Computed values

Compound	Space group	Theory	Calculated band gap [eV]
ZrPtGa	P-62m, #189	r2SCAN	0.0